First-principles data

r²SCAN gives spinel silver tungstate a harmonic average of the effective mass of holes over crystal directions of 2.438 mₑ. SCAN+rVV10 predicts that the (010) facet of Cs₂BaCd₂O₄ (cesium barium cadmium oxide) (C2/m) (4.0 Å thick film) has an EA of 1.18 eV. AM05 predicts that Ba on the Cs site in Cs₂Ge₃Te₅ (C2/m) (1/6 substitution) (remark: doubtful: it includes the strain energy of another functional's geometry) has a substitution energy of -1.05 eV. GGA-PBEsol gives In substituting for Fe (next to 4 Fe and 4 Ge) in Fe3Ge (Fm-3m) (4.17% In) (remark: doubtful: the k-mesh, or the interpolation on it, may be too coarse) a total spin magnetic moment of the cell of 42.2 μB.